| Compound | Symmetry | Case | Functional | Remark | Result |
|---|---|---|---|---|---|
| Pb2SnSe3 | Cmmm | - | MACE-MPA-0 (machine-learned potential) | - | volume 29 Å³ per atom |
| LaFI2 | - | Bi substitutional on La (Bi_La) in a sheet, 1 in every 9 substituted | r²SCAN+rVV10 | - | electron affinity 3.7 eV |
| Y5Ga2Ge2 | Cm | - | optB88-vdW | - | computed band gap 0.0 eV |
| Ca3Au9Sn2(0 0 1) surface | C2/m | thickness t = 13.4 Å | DFT-r2SCAN | - | mean distance to the nearest neighbour 2.825 Å; distance between the film's outermost nuclei 11.88 Å; shortest distance between two atoms 2.649 Å |
| Hf3ZrN | Pm-3m | P substitutional on N (P_N), 1 in every 8 substituted | r²SCAN+SOC | - | density of states within about 0.4 eV of the Fermi level 0.787 states/eV per atom |
| La3CSb(10-10) surface | P6_3/mmc | thickness t = 18.1 Å | rev-vdW-DF2 | doubtful: it includes the strain energy of another functional's geometry | surface energy 0.7 J/m² |
| KLiZnTe2 | C2/m | - | SevenNet-l3i5+D3(BJ) (machine-learned potential) | - | volume 29 Å³ per atom |
| Co4PtNi(11-20) surface | P6/mmm | thickness t = 8.0 Å | DFT-HSE06 | doubtful: it includes the strain energy of another functional's geometry | surface energy 1.6 J/m² |
| CuBS2 | P2_1 | - | DFT-r2SCAN | - | bulk modulus 66 GPa |
| Cr3GaHfSe8 | R3m | neutral F interstitial, 26-atom cell, from the pure elements | r²SCAN+rVV10 | - | formation energy -1.2 eV |
| Hf2Ti3Ge4(1 0 0) surface | P2_1/c | thickness t = 12.9 Å | DFT-HSE06 | doubtful: it includes the strain energy of another functional's geometry | surface energy 1.8 J/m² |
| Mg2Si3O8(1 1 0) surface | C2/m | thickness t = 14.2 Å | DFT-PBEsol | - | surface energy 1.4 J/m² |